DFT results

Task: estimate the r2SCAN on HSE06 geometries result for a copper interstitial paired with calcium replacing hafnium in monoclinic HfO₂ (space group No. 14) (charge 0, spin 1/2, about C1 symmetry, nucleus: Hf with 7 O at 2.00 to 2.27 Å, 3.74 Å from the atom with the most spin).
Answer: spin density integrated over the atom's Voronoi cell 0.003 electrons